1. the reaction Ir(acac)3* → Ir(CH3C(O)CC(CH3)O)(acac)2* + H* on Ir(211) precovered with 5.5 NH per nm², 1.82 nm² cell, acac: acetylacetonate: harmonic transition-state theory on r2SCAN+rVV10//rev-vdW-DF2 (remark: the same calculation in rev-vdW-DF2 missed its lab check on clean surfaces' barriers; the layer rearranges into a higher form than its reference, and a lower one may exist; the search may have missed a lower arrangement of the layer; any barrier to entering the layer is left out; may be too fast, as any rise to the separated fragments isn't counted) log10 of the reaction probability per collision from the gas (300 °C, if the layer doesn't block it) 0.0
2. decomposition of surface-bound MoF₆ to surface-bound MoF₅ and F on Mo(321) with 7.2 coadsorbed CO per nm², 1.11 nm² cell: harmonic transition-state theory on r2SCAN+rVV10//rev-vdW-DF2 (remark: the same calculation in rev-vdW-DF2 missed its lab check on clean surfaces' barriers; the layer rearranges into a higher form than its reference, and a lower one may exist; may be too fast, as any rise to the separated fragments isn't counted) log10 of the reaction probability per collision from the gas (300 °C, if the layer doesn't block it) 0.0
3. reaction Ti(N(CH3)2)2Cl2* → Ti(N(CH3)2)Cl2* + N(CH3)2* on Si-terminated C54-TiSi2(111) precovered with 17.6 Ti per nm², 1.36 nm² cell: harmonic transition-state theory on optB88-vdW//rev-vdW-DF2 (remark: the same calculation in rev-vdW-DF2 missed its lab check on clean surfaces' barriers; the program warned about an electronic state; may be too fast, as any rise to the separated fragments isn't counted) log10 of the reaction probability per collision from the gas (300 °C) 0.0
4. reaction Rh(acac)(cod)* → Rh(cod)* + acac* on Rh(111) precovered with 10.2 Si per nm², 1.57 nm² cell, acac: acetylacetonate, cod: 1,5-cyclooctadiene: harmonic transition-state theory on RPBE//rev-vdW-DF2 (remark: only an estimate, as no saddle converged; may be too fast, as any rise to the separated fragments isn't counted) log10 of the reaction probability per collision from the gas (300 °C) 0.0
5. elementary step Al(CH₃)₂Cl* → Al(CH₃)₂* + Cl* on the Al termination of Al₃Ta(110) at 7.2 nm⁻² Br precoverage, 1.4 nm² cell: harmonic transition-state theory on r2SCAN+rVV10//rev-vdW-DF2 (remark: the same calculation in rev-vdW-DF2 missed its lab check on clean surfaces' barriers; the layer has a lower arrangement that the search missed; the surface itself rearranges; counts from the reactant's rearranged layer; may include a further rebuilding of the surface; any barrier to entering the layer is left out; may be too fast, as any rise to the separated fragments isn't counted) log10 of the reaction probability per collision from the gas (300 °C, if the layer doesn't block it) -5.9
6. elementary step Si₂H₆* → SiH₃SiH₂* + H* on the Si termination of Mo₃Si(110) at 17.0 nm⁻² O precoverage, 1.35 nm² cell: harmonic transition-state theory on RPBE//rev-vdW-DF2 (remark: the layer has a lower arrangement that the search missed; the barrier may be too high, as the path starts above the reactants' lowest state; the surface itself rearranges; counts from the reactant's rearranged layer; the top may be too high, as its layer is in a higher form than the reactant's; the search may have missed a lower arrangement of the layer; may include a further rebuilding of the surface) log10 of the reaction probability per collision from the gas (300 °C, if the layer doesn't block it) -45.6
7. dissociation of adsorbed Al(CH₃)₃ into adsorbed Al(CH₃)₂ and CH₃ on the Al/Ir-terminated IrAl(110) surface bearing 7.8 Cl atoms per nm², 1.02 nm² cell: harmonic transition-state theory on rev-vdW-DF2 (remark: this method missed its lab check on clean surfaces' barriers; the layer rearranges into a higher form than its reference, and a lower one may exist; any barrier to entering the layer is left out; only an estimate, as no saddle converged) log10 of the reaction probability per collision from the gas (300 °C, if the layer doesn't block it) -2.0
8. the reaction RuCl2(CO)3* → RuCl(CO)3* + Cl* on Al-terminated RuAl(100) precovered with 5.6 CH3 per nm², 1.07 nm² cell: harmonic transition-state theory on RPBE//rev-vdW-DF2 (remark: the layer rearranges into a higher form than its reference, and a lower one may exist; any barrier to entering the layer is left out; may be too fast, as any rise to the separated fragments isn't counted) log10 of the reaction probability per collision from the gas (300 °C, if the layer doesn't block it) -10.3
9. surface reaction SiHCl₃* → SiHCl₂* + Cl* over IrSi(011), Si-terminated, axes b < a < c, with a preadsorbed Si density of 7.6 per nm², 1.57 nm² cell: harmonic transition-state theory on RPBE//rev-vdW-DF2 (remark: the saddle is mainly another motion than the bond's breaking) log10 of the reaction probability per collision from the gas (300 °C) -11.1
10. reaction Al(CH3)2Cl* → Al(CH3)2* + Cl* on Al-terminated γ-TiAl(110) precovered with 17.5 Al per nm², 1.37 nm² cell: harmonic transition-state theory on optB88-vdW//rev-vdW-DF2 (remark: the same calculation in rev-vdW-DF2 missed its lab check on clean surfaces' barriers; may be too fast, as any rise to the separated fragments isn't counted) log10 of the reaction probability per collision from the gas (300 °C) 0.0
11. H loss from adsorbed Co(CH₂CHCH₂)(CO)₃ to give Co(CH₂CHCH)(CO)₃* and H* on the Co/Si termination of CoSi(100) after preadsorption of 2.6 N(CH₃)₂/nm², 1.56 nm² cell: harmonic transition-state theory on r2SCAN+rVV10//rev-vdW-DF2 (remark: the same calculation in rev-vdW-DF2 missed its lab check on clean surfaces' barriers; the slab's lower magnetic state isn't used; may be too fast, as any rise to the separated fragments isn't counted) log10 of the reaction probability per collision from the gas (300 °C, if the layer doesn't block it) 0.0
12. the reaction Rh(CH2CHCH2)(CO)2* → Rh(CH2CCH2)(CO)2* + H* on Si-terminated MnP-type RhSi(011) (axes b < a < c) precovered with 7.6 I per nm², 1.58 nm² cell: harmonic transition-state theory on r2SCAN+rVV10//rev-vdW-DF2 (remark: the same calculation in rev-vdW-DF2 missed its lab check on clean surfaces' barriers; may be too fast, as any rise to the separated fragments isn't counted) log10 of the reaction probability per collision from the gas (300 °C, if the layer doesn't block it) -24.6